First-principles data

Formula; Symmetry; Method; Result
C5H6Br2S5; P-1; r2SCAN+rVV10; "b-axis electron effective mass 0.35 mₑ; electron mass in a direction 15° away from the perpendicular to the b–c plane 43 mₑ"
magnesium aluminum sulfide MgAl2S4; I-4, tetragonal; r²SCAN; "in-plane (ab) electron effective mass 0.43 mₑ; effective mass of electrons along the crystallographic c axis 0.53 mₑ"
rubidium thallium uranium chloride RbTl2UCl6; R3, rhombohedral; r2SCAN+U; "in-plane (ab) electron effective mass 1.7 mₑ; effective mass of electrons along the crystallographic c axis 1.1 mₑ"
rubidium tin molybdenum fluoride RbSn2MoF8; P-1, triclinic; r2SCAN+U; "electron mass in a direction 18° away from the perpendicular to the b–c plane 0.64 mₑ; electron effective mass at 19° from the b axis 0.98 mₑ; me* (9° from [001]) 1.2 mₑ"